Bi15Sc16RuS48 (R3) by r2SCAN -> ρ 4.80 g/cc, energy above the convex hull of competing phases 82 meV/atom, cohesive energy Ec 4.32 eV per atom